Computed values

r²SCAN gives the (110) InNb$_4$Ti surface in Cmmm, no. 65 (outermost layer a half-occupied layer of In, subsurface Nb) a local magnetic moment of the topmost Ti atoms of 0.78 μ_B.
r²SCAN gives the (100) Ca$_3$BN$_3$ surface in P4/mmm, no. 123 (outermost layer a half-occupied layer of Ca$_2$N, subsurface CaBN$_2$, from the bulk band edges) (remark: The ionisation energy lies outside the usual range, so it may be wrong) an ionization potential of 1.7 eV.
r²SCAN+rVV10 with HSE06 band edges gives a Te interstitial (Te$_\text{i}$) in Ga$_2$TeS$_2$ in I4$_1$md, no. 109 (remark: further charges may be stable) an ε(2+/0) − E$_v$ of 0.47 eV, an E$_c$ − ε(2+/0) of 2.54 eV, an ε(0/-) − E$_v$ of 2.67 eV, an E$_c$ − ε(0/-) of 0.34 eV, an ε(-/2-) − E$_v$ of 2.72 eV and an E$_c$ − ε(-/2-) of 0.30 eV.
HSE predicts that a (100) slab of iridarsenite (IrAs$_2$) (outermost layer As, subsurface Ir, from the bulk band edges) has an E$_{vac}$ − E$_{CBM}$ of 4.1 eV.